Calculated properties

Task: estimate the Boltzmann equation in PBEsol result for Mg2PN3 [Cmc2_1] (temperature: 300, grain: 20).
Answer: mean lattice thermal conductivity at 300 K by the Boltzmann equation in PBEsol 25.60 W/(m K), lattice thermal conductivity in its worst direction at 300 K by the Boltzmann equation in PBEsol 20.86 W/(m K), ratio of the best direction's lattice thermal conductivity to the worst's at 300 K by the Boltzmann equation in PBEsol 1.42, mean width of the phonons, as a share of their frequency, at 300 K by the Boltzmann equation in PBEsol 0.96 %, share of the lattice thermal conductivity that is tunnelling between modes at 300 K by the Boltzmann equation in PBEsol 1.58 % and mean lattice thermal conductivity in grains of 20 nm at 300 K by the Boltzmann equation in PBEsol 7.81 W/(m K)